Computed values

* amorphous InGaZnO4 of low density (5.53 g/cm³), O atom (bonded to 1 In and 2 Ga; 2.90 Å from the defect) at an O vacancy holding one H (charge -1; as H on metal; the missing O was bonded to 3 In and 1 Ga; nearest metals Ga at 1.9 Å, In at 2.6 Å, In at 2.7 Å, In at 3.1 Å and Ga at 3.2 Å): r²SCAN (remark: not checked against measurements; a learned potential made the glass; metals trap two of the electrons, and in HSE06 such forms are almost never as stable as charge +1; includes a lasting rearrangement of the glass; without the cell's charged background, about 0.2 eV higher per unit of positive charge; with the core hole its sign may differ) initial-state O 1s binding-energy shift (relative to its element's mean in the defect-free film) -0.15 eV, initial-state O 1s binding-energy shift (relative to the same atom without the defect) 0.07 eV